Simulation summary

La4Sb2S3 in P-3m1, trigonal by HSE06+D3(BJ) -> elastic stiffness c13 28.80 GPa, elastic stiffness c33 47.44 GPa, elastic stiffness c44 6.02 GPa, Poisson's ratio (Hill) 0.374
BaCa2Mg in P4/mmm, tetragonal by DFT-HSE06 -> elastic stiffness c13 13.32 GPa, elastic stiffness c33 26.39 GPa, elastic stiffness c44 10.97 GPa, Poisson's ratio (Hill) 0.260, aggregate compressional wave velocity VP 3.424 km/s, S-wave velocity of the polycrystalline material 1.951 km/s
yttrium(III) selenide in R-3c, rhombohedral by DFT-PBEsol -> elastic stiffness c13 50.10 GPa, elastic stiffness c33 85.49 GPa, elastic stiffness c44 25.71 GPa, Poisson's ratio (Hill) 0.358, aggregate compressional wave velocity VP 4.299 km/s, S-wave velocity of the polycrystalline material 2.021 km/s
HgMg4S5 in I-4m2 by DFT-PBEsol -> elastic stiffness c13 51.73 GPa, elastic stiffness c33 66.80 GPa, elastic stiffness c44 26.45 GPa, Poisson's ratio (Hill) 0.364, aggregate compressional wave velocity VP 4.966 km/s, S-wave velocity of the polycrystalline material 2.299 km/s
LiSbSe2 in R-3m, rhombohedral by DFT-PBEsol -> elastic stiffness c13 25.25 GPa, elastic stiffness c33 61.67 GPa, elastic stiffness c44 24.50 GPa, Poisson's ratio (Hill) 0.246, aggregate compressional wave velocity VP 3.849 km/s, S-wave velocity of the polycrystalline material 2.232 km/s
KSbTe2 in R3m, rhombohedral by DFT-PBEsol -> elastic stiffness c13 18.36 GPa, elastic stiffness c33 47.57 GPa, elastic stiffness c44 16.11 GPa, Poisson's ratio (Hill) 0.274, aggregate compressional wave velocity VP 3.137 km/s, S-wave velocity of the polycrystalline material 1.750 km/s
SiBiSe3 in P-31m by rVV10 -> elastic stiffness c13 12.64 GPa, elastic stiffness c33 32.43 GPa, elastic stiffness c44 7.30 GPa, Poisson's ratio (Hill) 0.304
TaNbGe in I4mm, tetragonal by DFT-PBEsol -> elastic stiffness c13 119.7 GPa, elastic stiffness c33 375.9 GPa, elastic stiffness c44 82.77 GPa, direction-averaged Drude plasma frequency 4.728 eV, free-carrier plasma energy in the ab plane 4.222 eV, ħω_p,c 5.606 eV
VPd in P4/mmm, tetragonal by DFT-HSE06 -> elastic stiffness c13 145.7 GPa, elastic stiffness c33 361.8 GPa, elastic stiffness c44 118.7 GPa, Poisson's ratio (Hill) 0.302, aggregate compressional wave velocity VP 6.098 km/s, S-wave velocity of the polycrystalline material 3.249 km/s
KNaPH in P3m1, trigonal by HISS -> elastic stiffness c13 3.82 GPa, elastic stiffness c33 29.55 GPa, elastic stiffness c44 4.34 GPa, Poisson's ratio (Hill) 0.287, aggregate compressional wave velocity VP 4.281 km/s, S-wave velocity of the polycrystalline material 2.339 km/s
Ta3Mg in P4/mmm, tetragonal by DFT-PBEsol -> elastic stiffness c13 94.26 GPa, elastic stiffness c33 132.1 GPa, elastic stiffness c44 81.51 GPa, Poisson's ratio (Hill) 0.275, aggregate compressional wave velocity VP 4.081 km/s, S-wave velocity of the polycrystalline material 2.274 km/s
Mg2PtAg in P4/mmm, tetragonal by DFT-PBEsol -> elastic stiffness c13 87.30 GPa, elastic stiffness c33 95.41 GPa, elastic stiffness c44 66.12 GPa, direction-averaged Drude plasma frequency 7.139 eV, free-carrier plasma energy in the ab plane 6.754 eV, ħω_p,c 7.853 eV
BaAuCu in P-6m2, hexagonal by BLYP -> elastic stiffness c13 32.86 GPa, elastic stiffness c33 66.13 GPa, elastic stiffness c44 21.91 GPa, Poisson's ratio (Hill) 0.323, aggregate compressional wave velocity VP 3.139 km/s, S-wave velocity of the polycrystalline material 1.606 km/s
LaY2In in P4/mmm, tetragonal by DFT-PBEsol -> elastic stiffness c13 34.71 GPa, elastic stiffness c33 51.18 GPa, elastic stiffness c44 45.67 GPa, direction-averaged Drude plasma frequency 3.563 eV, free-carrier plasma energy in the ab plane 3.784 eV, ħω_p,c 3.074 eV
MgTi2Mo in P4/mmm by DFT-PBEsol -> elastic stiffness c13 66.05 GPa, elastic stiffness c33 96.97 GPa, elastic stiffness c44 25.02 GPa, Poisson's ratio (Hill) 0.333, aggregate compressional wave velocity VP 5.290 km/s, S-wave velocity of the polycrystalline material 2.645 km/s
MgYSn2 in P4/mmm, tetragonal by DFT (LDA) -> elastic stiffness c13 48.21 GPa, elastic stiffness c33 119.0 GPa, elastic stiffness c44 31.72 GPa, Poisson's ratio (Hill) 0.314, aggregate compressional wave velocity VP 4.067 km/s, S-wave velocity of the polycrystalline material 2.117 km/s
Ca2OS in R-3m by DFT-PBEsol -> elastic stiffness c13 46.93 GPa, elastic stiffness c33 149.3 GPa, elastic stiffness c44 59.66 GPa, Poisson's ratio (Hill) 0.244, aggregate compressional wave velocity VP 6.954 km/s, S-wave velocity of the polycrystalline material 4.045 km/s
KNaAsH in P3m1, trigonal by HISS -> elastic stiffness c13 3.24 GPa, elastic stiffness c33 28.30 GPa, elastic stiffness c44 3.73 GPa, Poisson's ratio (Hill) 0.288, aggregate compressional wave velocity VP 3.500 km/s, S-wave velocity of the polycrystalline material 1.910 km/s
Cd6ZnS2Se5 in R3m, rhombohedral by DFT-PBEsol -> elastic stiffness c13 39.48 GPa, elastic stiffness c33 92.30 GPa, elastic stiffness c44 14.71 GPa, Poisson's ratio (Hill) 0.360, aggregate compressional wave velocity VP 3.808 km/s, S-wave velocity of the polycrystalline material 1.779 km/s
Sc2TiGaO in P4/mmm, tetragonal by DFT-PBEsol -> elastic stiffness c13 87.15 GPa, elastic stiffness c33 268.0 GPa, elastic stiffness c44 63.05 GPa, max. atomic spin moment ms 0.074 μ_B, Poisson's ratio (Hill) 0.272, aggregate compressional wave velocity VP 6.660 km/s
MgBeSi2As4 in I-4, tetragonal by DFT-PBEsol -> elastic stiffness c13 54.36 GPa, elastic stiffness c33 107.3 GPa, elastic stiffness c44 49.79 GPa, Poisson's ratio (Hill) 0.271, aggregate compressional wave velocity VP 5.639 km/s, S-wave velocity of the polycrystalline material 3.159 km/s
ZrSn2S2Se4 in P3m1, trigonal by rVV10 -> elastic stiffness c13 15.58 GPa, elastic stiffness c33 35.72 GPa, elastic stiffness c44 8.30 GPa, Poisson's ratio (Hill) 0.274
CaCdBr2 in R-3m by DFT-PBEsol -> elastic stiffness c13 2.65 GPa, elastic stiffness c33 8.94 GPa, elastic stiffness c44 1.55 GPa, aggregate compressional wave velocity VP 1.885 km/s
Cd2SnSiN4 in I-4, tetragonal by DFT-r2SCAN -> elastic stiffness c13 134.4 GPa, elastic stiffness c33 190.5 GPa, elastic stiffness c44 99.64 GPa, Poisson's ratio (Hill) 0.312, aggregate compressional wave velocity VP 6.179 km/s, S-wave velocity of the polycrystalline material 3.231 km/s
LaMnAs in P4/nmm, tetragonal by rVV10 -> elastic stiffness c13 49.56 GPa, elastic stiffness c33 64.69 GPa, elastic stiffness c44 45.65 GPa, max. atomic spin moment ms 1.713 μ_B, Poisson's ratio (Hill) 0.252, aggregate compressional wave velocity VP 4.194 km/s
BaCu2 in P6/mmm, hexagonal by DFT-PBEsol -> elastic stiffness c13 32.10 GPa, elastic stiffness c33 58.87 GPa, elastic stiffness c44 22.68 GPa, Poisson's ratio (Hill) 0.305, aggregate compressional wave velocity VP 3.424 km/s, S-wave velocity of the polycrystalline material 1.813 km/s
Mg2ScSn in P4/mmm, tetragonal by DFT-PBEsol -> elastic stiffness c13 28.88 GPa, elastic stiffness c33 108.5 GPa, elastic stiffness c44 50.62 GPa, Poisson's ratio (Hill) 0.202, aggregate compressional wave velocity VP 5.380 km/s, S-wave velocity of the polycrystalline material 3.287 km/s
Sc2N in R-3m, rhombohedral by DFT-HSE06 -> elastic stiffness c13 30.32 GPa, elastic stiffness c33 209.2 GPa, elastic stiffness c44 32.65 GPa, Poisson's ratio (Hill) 0.267, aggregate compressional wave velocity VP 7.211 km/s, S-wave velocity of the polycrystalline material 4.066 km/s
LaAgOSe in P4/nmm, tetragonal by DFT-PBEsol -> elastic stiffness c13 54.79 GPa, elastic stiffness c33 87.80 GPa, elastic stiffness c44 36.62 GPa, Poisson's ratio (Hill) 0.288, aggregate compressional wave velocity VP 4.175 km/s, S-wave velocity of the polycrystalline material 2.280 km/s
Al7P2As2Sb3 in R3m, rhombohedral by DFT-PBEsol -> elastic stiffness c13 35.24 GPa, elastic stiffness c33 130.1 GPa, elastic stiffness c44 30.31 GPa, Poisson's ratio (Hill) 0.272, empirical Vickers hardness estimate 5.292 GPa, aggregate compressional wave velocity VP 5.514 km/s
Al2BP2As in I-4m2, tetragonal by DFT-PBEsol -> elastic stiffness c13 68.38 GPa, elastic stiffness c33 184.4 GPa, elastic stiffness c44 60.09 GPa, Poisson's ratio (Hill) 0.269, empirical Vickers hardness estimate 8.051 GPa, aggregate compressional wave velocity VP 7.366 km/s
KLiZnO2 in P3m1, trigonal by DFT-PBEsol -> elastic stiffness c13 42.67 GPa, elastic stiffness c33 149.0 GPa, elastic stiffness c44 43.82 GPa, Poisson's ratio (Hill) 0.256, aggregate compressional wave velocity VP 5.974 km/s, S-wave velocity of the polycrystalline material 3.422 km/s